Computed values

Within GGA-PBEsol, Ge$_{2}$Si$_{5}$C$_{5}$ (P3m1, no. 156) is found to have an electronic density of states near the Fermi level (within about 0.4 eV) of 0.127 states/eV per atom.

Within DFT-LDA, Ge substituting for Si (site 1 of 4) in TiNi3Si8 (R-3m) (12.5% Ge) is found to have an electronic density of states near the Fermi level (within about 0.4 eV) of 0.410 states/eV per atom.

Within r²SCAN, a neutral Hf vacancy in HfZrV4 (F-43m) (24-atom cell) is found to have an electronic density of states near the Fermi level (within about 0.4 eV) of 1.355 states/eV per atom.

A neutral vacant hafnium site in AgPt$_{6}$Hf (P4/mmm, no. 123) (32-atom simulation cell) was studied in r2SCAN+SOC, where its electronic density of states near the Fermi level (within about 0.4 eV) equals 0.839 states/eV per atom.

Sb substituting for Si (next to 5 Si, 4 Ta and 1 W) in TaWSi4 (C2/m) (1 in 24) was studied in GGA-PBEsol, where its electronic density of states near the Fermi level (within about 0.4 eV) equals 0.244 states/eV per atom.

Within vdW-DF3-opt2, a barium atom occupying a lanthanum lattice site in Al$_{9}$LaCa$_{2}$ (R$\bar{3}$m, no. 166) (1/4 substitution) is found to have an electronic density of states near the Fermi level (within about 0.4 eV) of 0.449 states/eV per atom.

Within SCAN+rVV10, Hf2PSe (R3m) is found to have an electronic density of states near the Fermi level (within about 0.4 eV) of 0.537 states/eV per atom.

Within vdW-DF2, NiSrO$_{3}$ (R$\bar{3}$m, no. 166) is found to have an electronic density of states near the Fermi level (within about 0.4 eV) of 1.112 states/eV per atom, a spin polarisation in the vicinity of the Fermi level of -32.31 % and a maximum atom-resolved spin moment of 0.346 μ_B.

A cadmium atom occupying a magnesium lattice site (next to 4 Ir, 4 Li and 6 Mg) in IrMgLi$_{2}$ (P$\bar{4}$3m, no. 215) (1/8 substitution) was studied in HSE12s, where its electronic density of states near the Fermi level (within about 0.4 eV) equals 0.259 states/eV per atom.

Co2BiO6 (P-31m) was studied in r²SCAN, where its electronic density of states near the Fermi level (within about 0.4 eV) equals 0.520 states/eV per atom, its spin polarisation in the vicinity of the Fermi level equals -55.33 % and its maximum atom-resolved spin moment equals 0.432 μ_B.

Within SG4, a copper atom occupying a nickel lattice site in Ni$_{2}$CaBaSi$_{2}$ (P4mm, no. 99) (1/8 substitution) is found to have an electronic density of states near the Fermi level (within about 0.4 eV) of 0.693 states/eV per atom.

Within HSE12s, La substituting for Y (next to 1 As, 2 P and 3 Te) in Y8AsP3Te4 (R-3m) (1 in 16) is found to have an electronic density of states near the Fermi level (within about 0.4 eV) of 0.319 states/eV per atom.

A gallium atom occupying a nickel lattice site (site 6 of 6) in Ni$_{3}$CoFe (P3m1, no. 156) (dopant: Ga, 16.7%) was studied in DFT-LDA, where its electronic density of states near the Fermi level (within about 0.4 eV) equals 1.299 states/eV per atom, its spin polarisation in the vicinity of the Fermi level equals -27.79 %, its net μ$_{spin}$ per cell equals 9.131 μ_B and its maximum atom-resolved spin moment equals 2.270 μ_B.

Within WC, a neutral magnesium-on-zirconium antisite in Cu$_{4}$ZrMg (F$\bar{4}$3m, no. 216) (24-atom simulation cell) is found to have an electronic density of states near the Fermi level (within about 0.4 eV) of 0.481 states/eV per atom.

Within rev-vdW-DF2, a gold atom occupying a molybdenum lattice site in MoTaN (P4/nmm, no. 129) (1/8 substitution) is found to have an electronic density of states near the Fermi level (within about 0.4 eV) of 0.381 states/eV per atom.

ZnTaF6 (Immm) was studied in r²SCAN (remark: doubtful: the average over energy may be far from the value at the Fermi level itself, and can even change the other way), where its electronic density of states near the Fermi level (within about 0.4 eV) equals 1.021 states/eV per atom.

Within r2SCAN+SOC, a neutral H interstitial in Mg2Tl (P31m) (54-atom cell) is found to have an electronic density of states near the Fermi level (within about 0.4 eV) of 0.322 states/eV per atom.

Sn$_{2}$AuPd$_{9}$ (P4/mmm, no. 123) was studied in WC, where its electronic density of states near the Fermi level (within about 0.4 eV) equals 0.799 states/eV per atom.

Within HSEsol, a platinum atom occupying a rhodium lattice site in PdRh$_{2}$Sb (I4/mmm, no. 139) (1/16 substitution) is found to have an electronic density of states near the Fermi level (within about 0.4 eV) of 0.583 states/eV per atom.

A neutral palladium-on-gold antisite in AuPd$_{4}$Pt$_{3}$ (C2/m, no. 12) (32-atom simulation cell) was studied in HSE, where its electronic density of states near the Fermi level (within about 0.4 eV) equals 1.135 states/eV per atom.

Within DFT-LDA, a neutral iridium interstitial in RhIrBaB$_{2}$ (I$\bar{4}$m2, no. 119) (25-atom simulation cell) is found to have an electronic density of states near the Fermi level (within about 0.4 eV) of 0.268 states/eV per atom.

A neutral nickel-on-arsenic antisite in NiCa$_{6}$As$_{2}$ (P$\bar{6}$2m, no. 189) (27-atom simulation cell) was studied in GGA-PBEsol, where its electronic density of states near the Fermi level (within about 0.4 eV) equals 0.540 states/eV per atom.

A neutral vacant tantalum site in NbTa$_{2}$O$_{6}$ (P4$_{2}$/mnm, no. 136) (36-atom simulation cell) was studied in GGA-PBEsol, where its electronic density of states near the Fermi level (within about 0.4 eV) equals 0.275 states/eV per atom.

Pd substituting for Ni (12-fold site) in Ti5Ni7 (P-3m1) (1 in 21) was studied in GGA-PBEsol, where its electronic density of states near the Fermi level (within about 0.4 eV) equals 1.241 states/eV per atom.